Simulation summary

We ran DFT (PBEsol) on the orthorhombic Ge1 O4 Rh1 (100) surface (Cmmm) (thickness t = 12.6 Å) and found that its surface energy γ is 1.0 J/m2.
We ran r2SCAN+SOC on the TiNiSi-type LaPdSn (001) surface (thickness t = 7.9 Å) (remark: doubtful: it includes the strain energy of another functional's geometry) and found that its surface energy γ is 1.2 J/m2.
When the orthorhombic beryllium silicon nitride (100) surface (thickness t = 12.4 Å) is calculated with HSE06 hybrid DFT, the surface energy γ is 2.6 J/m2.
When the (110) surface of Mg4In2N (I41/amd) (6.2 Å film) is calculated with HISS (remark: doubtful: it includes the strain energy of another functional's geometry), the surface energy γ is 1.0 J/m2.
We ran BEEF-vdW on the (11-20) surface of BaRhBiO6 (P312) (8.1 Å film) (remark: doubtful: it includes the strain energy of another functional's geometry) and found that its surface energy γ is 0.6 J/m2.
We ran DFT-LDA on the tetragonal Au1 Ru1 Ta1 (110) surface (I4mm) (thickness t = 11.7 Å) (remark: doubtful: it includes the strain energy of another functional's geometry) and found that its surface energy γ is 2.2 J/m2.
We ran r2SCAN meta-GGA on the tetragonal Sr3 Y1 Zn4 (110) surface (P4/mmm) (thickness t = 10.6 Å) and found that its surface energy γ is 0.7 J/m2.
When the monoclinic Pt1 Sn2 (010) surface (P2₁/c) (thickness t = 13.1 Å) is calculated with PET-OMAD-S (machine-learned potential), the surface energy γ is 0.9 J/m2.
When the Hf₂TlC MAX phase (10-10) surface (thickness t = 11.5 Å) is calculated with DFT (PBEsol), the surface energy γ is 2.5 J/m2.
We ran EAM (force field) on the triclinic Au13 Cu2 (110) surface (P-1) (thickness t = 7.9 Å) and found that its surface energy γ is 1.5 J/m2.
When the tetragonal In1 La1 Sc1 (100) surface (P4/nmm) (thickness t = 9.4 Å) is calculated with PET-OMAD-S (machine-learned potential) (remark: doubtful: the cells may differ in a second way, such as a distortion that only some of them made, so their differences needn't come from the stated change), the surface energy γ is 0.9 J/m2.
When the tetragonal Co1 Ga1 Ti2 (110) surface (P4/mmm) (thickness t = 7.8 Å) is calculated with DFT-LDA (remark: doubtful: it includes the strain energy of another functional's geometry), the surface energy γ is 2.0 J/m2.
When the cubic In1 Pd1 (001) surface (P2₁3) (thickness t = 10.4 Å) is calculated with r2SCAN+D3(BJ)-ATM, the surface energy γ is 1.2 J/m2.
When the orthorhombic K2 Pd1 S2 (010) surface (Cmc2₁) (thickness t = 11.5 Å) is calculated with PET-MAD-S 1.6 (machine-learned potential), the surface energy γ is 0.6 J/m2.
We ran r2SCAN+D3(BJ) on the tetragonal As2 Pd7 Sc1 (100) surface (I4/mmm) (thickness t = 4.0 Å) (remark: doubtful: it includes the strain energy of another functional's geometry) and found that its surface energy γ is 1.7 J/m2.
We ran r2SCAN+D3(BJ) on the orthorhombic Cd1 S2 Zn1 (010) surface (Pmc2₁) (thickness t = 20.6 Å) and found that its surface energy γ is 0.6 J/m2.
We ran DFT (PBEsol) on the trigonal Pd1 Pt2 Sr6 (10-10) surface (P-31m) (thickness t = 12.7 Å) and found that its surface energy γ is 0.7 J/m2.
We ran DFT-LDA on the orthorhombic Sc1 Sn1 Zn1 (100) surface (Pnma) (thickness t = 13.3 Å) (remark: doubtful: it includes the strain energy of another functional's geometry) and found that its surface energy γ is 1.6 J/m2.
We ran HSEsol+SOC on the monoclinic Ag1 Bi2 F1 O3 (010) surface (P2₁/m) (thickness t = 7.1 Å) (remark: doubtful: it includes the strain energy of another functional's geometry) and found that its surface energy γ is 0.3 J/m2.
We ran r2SCAN meta-GGA on the tetragonal Mg1 Pt2 Sc2 (100) surface (P4/mbm) (thickness t = 3.7 Å) and found that its surface energy γ is 1.6 J/m2.
When the rhombohedral Cu1 Ga4 Ni2 Y1 (11-20) surface (R-3m) (thickness t = 8.1 Å) is calculated with HSEsol (remark: doubtful: it includes the strain energy of another functional's geometry), the surface energy γ is 1.4 J/m2.
We ran vdW-DF3-opt2 on the CrB-type strontium monogermanide (001) surface (thickness t = 14.5 Å) (remark: doubtful: it includes the strain energy of another functional's geometry) and found that its surface energy γ is 0.7 J/m2.
We ran EAM (force field) on the trigonal Al3 Co1 (10-10) surface (P-3m1) (thickness t = 14.6 Å) and found that its surface energy γ is 1.5 J/m2.
We ran DFT (PBEsol) on the trigonal Al1 Au1 Hf1 Ni1 (10-10) surface (P-3m1) (thickness t = 3.7 Å) and found that its surface energy γ is 2.3 J/m2.
When the monoclinic Ag8 Mg1 Sn2 (110) surface (C2/m) (thickness t = 7.9 Å) is calculated with WC (remark: doubtful: it includes the strain energy of another functional's geometry), the surface energy γ is 1.2 J/m2.
When the (010) surface of Sr2Cu2HfSe5 (C2/m) (4.0 Å film) is calculated with r2SCAN meta-GGA, the surface energy γ is 0.4 J/m2.
We ran r2SCAN meta-GGA on the tetragonal Cu2 Mg1 Se4 Si1 (100) surface (I-42m) (thickness t = 11.3 Å) and found that its surface energy γ is 0.8 J/m2.
When the tetragonal Pt4 Rh1 Ta5 (101) surface (P4/mmm) (thickness t = 11.1 Å) is calculated with r2SCAN+SOC (remark: doubtful: it includes the strain energy of another functional's geometry), the surface energy γ is 2.9 J/m2.
We ran r2SCAN+D3(BJ)-ATM+SOC on the tetragonal Cu1 Hf1 Zr2 (110) surface (P4/mmm) (thickness t = 8.9 Å) (remark: doubtful: it includes the strain energy of another functional's geometry) and found that its surface energy γ is 2.0 J/m2.
When the tetragonal Au3 Ca2 Sr1 (101) surface (P4/mmm) (thickness t = 10.3 Å) is calculated with r2SCAN meta-GGA, the surface energy γ is 0.8 J/m2.
We ran r2SCAN meta-GGA on the rhombohedral Ba1 Ga1 Pd1 Sr1 (11-20) surface (R3m) (thickness t = 8.9 Å) and found that its surface energy γ is 0.6 J/m2.
When the tetragonal Cu1 Ir2 Nb1 (100) surface (I4/mmm) (thickness t = 5.9 Å) is calculated with r2SCAN meta-GGA, the surface energy γ is 2.9 J/m2.